Computed values

plasma-free ALD of Rh metal on Rh(111) by successive pulses of [RhCl(PF3)2]2, CH3CH2I and H2, doses: 10 Pa for 2 s then 100 Pa for 10 s then 100 Pa for 10 s, with 5 s purges by a mean-field microkinetic model on rev-vdW-DF2 (worse than guessing on published processes) (remark: this model missed its lab check) → lowest temperature of the ALD window (scanned from 50 to 400 °C) 100 °C, highest temperature of the ALD window (scanned from 50 to 400 °C) 400 °C
aqueous-phase reaction of OH⁻/N(CH3)4⁺ with the low-k OSG model cluster Si(OH)3–CH3 that breaks the Si–C bond, 3 further explicit waters, etchant at 1 mol/L, its parts already together, associative path by ωB97M-V/SMD//B3LYP-D4 (remark: this method missed its lab check; the change with temperature is unreliable; B3LYP-D4 and ωB97M-V disagree, so the saddle may be misplaced) → Gibbs energy barrier at 80 °C (largest rise from the reactants or any minimum reached first) 127.1 kJ/mol, log10 of the Eyring rate per bond in s⁻¹ (80 °C, 1 mol/L of preassociated etchant) -5.9
amorphous Ga-Zn oxide (Ga:Zn = 1:2), O atom (bonded to 2 Ga and 2 Zn; 3.09 Å from the defect) at an O vacancy holding one H (charge +1; as H on metal; the missing O was bonded to 2 Ga and 1 Zn; nearest metals Ga at 1.8 Å, Zn at 1.9 Å, Zn at 2.5 Å, Ga at 3.2 Å and Zn at 3.6 Å) by LAK on r2SCAN geometries (remark: such values missed their lab check; a learned potential made the glass; includes a lasting rearrangement of the glass) → quadrupole coupling C_Q of ¹⁷O 1.39 MHz
InP (space group F-43m) doped with C to 1.2×10²¹ cm⁻³ (6.25% substitution of P), periodic array of neutral dopants, at the undoped r2SCAN+rVV10 lattice, no spin-orbit coupling by r2SCAN meta-GGA (remark: not checked against measurements) → band velocity relative to the undoped band's (corrected for the array's band folding, at the Fermi surface) 0.97, spectral weight kept by the unfolded band (at the Fermi surface) 97 %, share of the band on C (at the Fermi surface) 5.5 %, share of the band on the replaced atom before doping (at the Fermi surface) 4.6 %
Li2PdGa (F-43m), r2SCAN structure by PBEsol + Boltzmann transport with a constant mean free path (remark: not checked against measurements) → transverse orbital magnetoresistance Δρ/ρ (averaged over three axes, with field times mean free path at 100 T nm) 0.38 %, transverse orbital magnetoresistance Δρ/ρ (averaged over three axes, with field times mean free path at 1000 T nm) 17 %, longitudinal orbital magnetoresistance Δρ/ρ (averaged over three axes, with field times mean free path at 100 T nm) 0.17 %, longitudinal orbital magnetoresistance Δρ/ρ (averaged over three axes, with field times mean free path at 1000 T nm) 6.2 %
second transition state in the aqueous cleavage of the Si-B bond of SiH2(OH)-BH3⁻ (a cluster model of boron-doped silicon) by OH⁻, 3 further explicit waters, etchant at 1 mol/L, direct path with no adduct; at this point: Si-O forms, Si-B breaks and H transfer by B3LYP-D4/C-PCM (remark: continuum solvation is poor at so high a charge) → Si-B distance (bond to the leaving group) 2.568 Å, magnitude of the imaginary frequency 69 cm-1, Si-O distance (forming bond) 2.765 Å, angle between the forming bond and the bond to the leaving group 150 degrees
amorphous InGaZnO4 with 6.9 OH groups/nm², Cl atom (bonded to In, and to In of the surface) of intact adsorbed InCl3, coverage 0.86 per nm² by PBEsol ΔSCF on r2SCAN+rVV10 geometries (remark: not checked against measurements; one small patch, and a learned potential made the glass; the surface is metastable, as it has a lower form; partly dissociated, with a bond stretched by over 18%; a bond of the surface opens) → core-level Cl 2p3/2 binding-energy shift (relative to Cl bonded to In in gaseous InCl3) -2.39 eV
the gas-phase reaction Al(Me-amd)(C2H5)2 → Al(Me-amd)(C2H5) + C2H5, Me-amd: N,N'-dimethylacetamidinate by RPBE//PBE0-D3(BJ) (remark: not checked against measurements) → reaction enthalpy at 298 K 277.3 kJ/mol
isolated neutral He–Au atom pair, lowest electronic state found by scalar-relativistic r2SCAN → energy of the next electron configuration found above the lowest (0.1 Å apart) 0.22 eV, energy of the next electron configuration found above the lowest (0.125 Å apart) 0.26 eV, energy of the next electron configuration found above the lowest (0.15 Å apart) 0.32 eV, energy of the next electron configuration found above the lowest (0.2 Å apart) 0.38 eV, energy of the next electron configuration found above the lowest (0.25 Å apart) 0.44 eV, energy of the next electron configuration found above the lowest (0.3 Å apart) 0.56 eV
splitting of a free RuCl2(OH) molecule into neutral RuCl(OH) and Cl fragments by ωB97M-V//ωB97X-D3(BJ) (remark: not checked against measurements; a ground state's spin is unsure) → bond dissociation energy at 0 K 2.58 eV
SiI2OH* ⟶ SiIOH* + I* dissociation on the mixed Ru/Si-terminated (110) facet of RuSi (CsCl type) by harmonic transition-state theory on RPBE//rev-vdW-DF2 → log10 of the forward rate constant in s⁻¹ (200 °C) 10.2, log10 of the forward rate constant in s⁻¹ (300 °C) 10.6, log10 of the forward rate constant in s⁻¹ (400 °C) 10.9, log10 of the backward rate constant in s⁻¹ (300 °C, per site at unit coverages) 9.8
CH3C on Si-terminated TaSi2(10-12) by optB88-vdW//rev-vdW-DF2 (remark: the same calculation in rev-vdW-DF2 missed its lab check) → formation energy (against CH4(g) and H2(g)) 1.29 eV
W_3 cluster on the clean TaC(100) surface, lowest flat-lying form by r2SCAN+rVV10 → shortest W-W distance within the cluster 2.43 Å, shortest distance to a surface C atom 1.97 Å, net Bader charge on the cluster 0.32 e, net Hirshfeld spin moment on the cluster 0.0 μB, adhesion energy against the free cluster frozen in this shape (positive if bound) 11.13 eV
Ag at the Σ27 (115)[1-10] symmetric tilt grain boundary in fcc Cu, substituting for Cu, 1.0 solute atoms per nm² by r2SCAN + Landauer transport (remark: this method missed its lab check on pure metals' clean boundaries; may depend on the cell's size; may not be converged; the boundary changed form in its last relaxation) → specific resistance added to the clean boundary's 0.005 fΩ m², specific resistance 0.127 fΩ m², mean electron reflection probability 12.5 %, Landauer conductance per area 0.9881 ×10¹⁵ S/m²
reaction Al(EtCp)(CH3)* → Al(EtCp)* + CH3* on Al/Ir-terminated IrAl(110) by optB88-vdW//rev-vdW-DF2 (remark: this method puts whole depositions too far uphill) → reaction energy (each species adsorbed separately) 0.21 eV
the aqueous cleavage of the Ge-H bond of Ge(GeH3)2(SiH3)-H (a cluster model of SiGe) by HF, 3 further explicit waters, etchant at 1 mol/L, direct path with no adduct by PBE0-D3(BJ)/SMD//B3LYP-D4 (remark: this method missed its lab check) → Gibbs energy of the reactant complex relative to the separated reactants (25 °C) 26.9 kJ/mol, Gibbs energy of the transition state relative to the separated reactants (Ge-F forms, Ge-H breaks and H transfer, 25 °C) 143.8 kJ/mol, Gibbs energy of the product complex relative to the separated reactants (25 °C) 33.5 kJ/mol